Sb2OTe2 in C2/m, No. 12 by r2SCAN+rVV10 => mean electron mass 0.28 m_e
K10Se4S in I4/m by r2SCAN+rVV10 => mean electron mass 0.35 m_e
La2ONAt in C2/m, No. 12 by r2SCAN+rVV10 => mean electron mass 0.49 m_e
cesium lithium fluoride CsLi2F3 in Cmcm, No. 63 by DFT-r2SCAN => mean electron mass 0.58 m_e